First-principles data

crystal  system  theory  remark  0 K thermochemical limit for the reaction [eV]
the gas-phase dissociative electron attachment e⁻ + SnEtCl → SnEt⁻ + Cl  -  ωB97M-V//ωB97X-D3(BJ)  not checked against measurements  3.12
dissociative electron attachment to gas-phase SbF5 yielding SbF4⁻ + F  -  PBE0-D3(BJ)//ωB97X-D3(BJ)  not checked against measurements  -0.53
the gas-phase dissociative ionization e⁻ + PCl3 → PCl2⁺ + Cl + 2 e⁻  -  r2SCAN-D4//ωB97X-D3(BJ)  not checked against measurements  11.92
gas-phase electron-impact dissociative ionization CHClBr2 + e⁻ → H⁺ + CClBr2 + 2e⁻  -  PBE0-D3(BJ)//ωB97X-D3(BJ)  -  17.40
the gas-phase dissociative ionization e⁻ + Al(OEt) → Al⁺ + OEt + 2 e⁻  -  B2GP-PLYP-D3(BJ)//ωB97X-D3(BJ)  not checked against measurements; a structure keeps a stray imaginary mode  10.92
gas-phase DI channel e⁻ + IrH2Cl → 2e⁻ + IrHCl⁺ + H  -  B2GP-PLYP-D3(BJ)//ωB97X-D3(BJ)  not checked against measurements  12.13
BH2 + F⁻ channel of DEA to gaseous BH2F  -  ωB97M-V//ωB97X-D3(BJ)  not checked against measurements  3.98
gas-phase dissociative ionization e⁻ + SnMe3(dmp) → SnMe3 + dmp⁺ (rearranged) + 2 e⁻  dmp: 3-dimethylaminopropyl  r2SCAN-D4//ωB97X-D3(BJ)  not checked against measurements  7.74
the gas-phase ion-pair formation e⁻ + RhOF → RhF⁺ + O⁻ + e⁻  -  r2SCAN-D4//ωB97X-D3(BJ)  not checked against measurements  12.05
gas-phase negative-ion formation process BiH + e⁻ → H⁻ + Bi  -  B2GP-PLYP-D3(BJ)//ωB97X-D3(BJ)  not checked against measurements  1.61
gas-phase dissociative ionization e⁻ + iPr-fmd → CH3CHNCHNCH(CH3)2 + CH3⁺ + 2 e⁻  parent molecule: the neutral radical of the N,N'-diisopropylformamidinato ligand  B2GP-PLYP-D3(BJ)//ωB97X-D3(BJ)  not checked against measurements  10.70
gas-phase dissociative ionization e⁻ + ZrEtCl2 → ZrEtCl + Cl⁺ + 2 e⁻  -  B2GP-PLYP-D3(BJ)//ωB97X-D3(BJ)  not checked against measurements; a ground state's spin is unsure  18.30